Crystal  Case  Method  Result
Zr(CH3)Cl3···In(CH3)2Cl product complex formed by gas-phase ligand exchange between ZrCl4 and In(CH3)3  multiplicity = 1  ωB97X-D3(BJ)  ΔS with respect to the free reactants at 298 K and 1 bar -158.6 J/(mol K); length of the extra chlorine-indium bond connecting the two reaction partners 2.59 Å; Mayer bond order of the additional Cl–In bond between the two reactants 0.40; sum of Hirshfeld charges on the atoms of the first reactant -0.16 e
encounter complex for gas-phase conversion of Sc(C2H5)2Br and Zn(C2H5)2 into Sc(C2H5)3 and Zn(C2H5)Br by ligand exchange  multiplicity = 1  ωB97X-D3(BJ)  ΔS with respect to the free reactants at 298 K and 1 bar -211.3 J/(mol K); length of the extra scandium-zinc bond connecting the two reaction partners 2.61 Å; Mayer bond order of the additional Sc–Zn bond between the two reactants 0.15; length of the extra scandium-carbon bond connecting the two reaction partners 2.62 Å; Mayer bond order of the additional Sc–C bond between the two reactants 0.20; length of the extra carbon-zinc bond connecting the two reaction partners 2.19 Å
pre-reaction complex for the gas-phase abstraction reaction Nb(CH3)3Cl2 + O → Nb(CH2)(CH3)2Cl2 + OH  triplet state  ωB97X-D3(BJ)  ΔS with respect to the free reactants at 298 K and 1 bar -73.1 J/(mol K); length of the extra niobium-oxygen bond connecting the two reaction partners 1.67 Å; Mayer bond order of the additional Nb–O bond between the two reactants 2.18; sum of Hirshfeld charges on the atoms of the first reactant 0.36 e; summed atomic spin populations Σρ_spin of the reactant 1 fragment 1.98
product complex of the gas-phase protolysis MoO2(acac)2 + HI → MoO2(acac)I + Hacac  singlet; Hacac: acetylacetone (enol), acac: acetylacetonate  ωB97X-D3(BJ)  ΔS with respect to the free reactants at 298 K and 1 bar -137.2 J/(mol K); sum of Hirshfeld charges on the atoms of the first reactant 0.09 e